Computed values

Mn2As3 (space group C2/m, No. 12) was studied in r²SCAN (remark: metallic, and in good metals electrons carry most of the heat), where its bulk over shear modulus equals 1.67, its longitudinal sound speed equals 4.32 km/s, its transverse sound speed equals 2.49 km/s, its mean sound speed equals 2.77 km/s, its Debye temperature equals 312 K and its minimum lattice thermal conductivity equals 0.74 W/(m K).
Ni5SnAs2 (space group Immm) was studied in r²SCAN (remark: metallic, and in good metals electrons carry most of the heat), where its bulk over shear modulus equals 2.87, its longitudinal sound speed equals 5.22 km/s, its transverse sound speed equals 2.54 km/s, its mean sound speed equals 2.86 km/s, its Debye temperature equals 358 K and its minimum lattice thermal conductivity equals 1.0 W/(m K).